DFT results

Crystal  Space group  System  Functional  Remark  Result  lab value
Hf3CN2  Immm  -  DFT-LDA  doubtful: it includes the strain energy of another functional's geometry  formation enthalpy -1.84 eV per atom  -
Ag2PbGeCl6  R3  -  DFT (PBEsol)  -  volume 25.7 Å³ per atom  -
Ca2ScTaO6  I4/m  -  BEEF-vdW  -  electron effective mass m* 0.93 m_e  -
BaNiCuSi  P-6m2  -  DFT (PBEsol)  -  mean density of states in a window of roughly ±0.2 eV centred on EF 0.567 states/eV per atom; polycrystalline shear modulus in the Voigt-Reuss-Hill approximation 29.19 GPa; VRH-averaged elastic modulus E 77.28 GPa; single-crystal elastic constant C11 160.2 GPa; single-crystal elastic constant C12 60.36 GPa; single-crystal elastic constant C13 30.80 GPa  -
LaAg  Cmcm  -  DFT (PBEsol)  -  bulk resistivity at room temperature 96.7 μΩ cm  LaAg (cubic, Pm-3m): resistivity = 40 μΩ cm (298 K, approximate value)
Ag2SnSeSTe  Cc  -  DFT (PBEsol)  -  transverse acoustic velocity vT in polycrystalline form 1.496 km/s; elastic Debye temperature θD 166.8 K  -
Mg3Sc2O6  R3m  -  MACE-MPA-0+D3(BJ) (machine-learned potential)  -  single-crystal elastic constant C44 47.96 GPa; Poisson's ratio νH in the Hill approximation 0.340; longitudinal sound velocity vl (polycrystalline) 7.886 km/s; transverse acoustic velocity vT in polycrystalline form 3.883 km/s; elastic Debye temperature θD 564.0 K  -
ZnCu2Cl4  I-42m  under 16 GPa  BEEF-vdW  -  volume 17.1 Å³ per atom  -
NaIH6  R-3m  -  HSE06 hybrid DFT  without LO-TO splitting  ω_max(Γ) 1663 1/cm  -
RhCu2Al3  P4/mmm  -  r2SCAN meta-GGA  -  formation enthalpy -0.53 eV per atom  -
Cs2NaInCl6  Fm-3m  -  DFT (PBEsol)  -  volume 28.8 Å³ per atom  -
B19 MoIr  Pmma  uniaxial strain ε = -2% along [001]  r2SCAN+SOC  -  mean density of states in a window of roughly ±0.2 eV centred on EF 0.645 states/eV per atom; mean carrier speed at the Fermi energy 5.674 10⁵ m/s; stress along the uniaxial loading direction (positive for tension) -10.32 GPa  -
NaLiGa2S4  I-4  -  r2SCAN meta-GGA  -  volume 21.6 Å³ per atom  -
Zr6AgGa  Pm-3  -  r2SCAN meta-GGA  -  volume 21.0 Å³ per atom  -
Al3As2Sb  I-4m2  -1.5% biaxial strain in the (001) plane  HSE06 hybrid DFT  -  calculated lowest direct bandgap 1.911 eV  -
LiScCl4  P2/m  -  PET-OMAD-S+D3(BJ) (machine-learned potential)  without LO-TO splitting  ω_max(Γ) 384 1/cm  -
Zn3S2Te  I-4m2  (001) plane strained biaxially by +3.6%  DFT (PBEsol)  -  volume 22.4 Å³ per atom  -
MoAlSi  Fdd2  -  r2SCAN meta-GGA  -  volume 14.2 Å³ per atom  -
Fr2NaScBr2Cl4  I4/mmm  -  PBE0  -  calculated VBM–CBM gap 5.80 eV  -
Sr2SSe  R-3m  -  PET-OMAD-S (machine-learned potential)  -  single-crystal elastic constant C44 38.20 GPa; Poisson's ratio νH in the Hill approximation 0.248; longitudinal sound velocity vl (polycrystalline) 4.564 km/s; transverse acoustic velocity vT in polycrystalline form 2.643 km/s; elastic Debye temperature θD 287.0 K  -
ScCu4Ga  F-43m  -  r2SCAN meta-GGA  -  formation enthalpy -0.29 eV per atom  -
Nb2AsP  Pc  -  vdW-DF3-opt1  -  formation enthalpy -0.86 eV per atom  -
BaZn2MgSi2O8  P-3  -  DFT-LDA  -  calculated lowest direct bandgap 3.976 eV  -
Sc2HfVO  P4/mmm  using the Sc2HfNbO cell parameters  DFT (PBEsol)  -  mean density of states in a window of roughly ±0.2 eV centred on EF 0.927 states/eV per atom; spin polarisation of the electronic states near the Fermi level -16.88 %; largest on-site spin moment 1.450 μ_B  -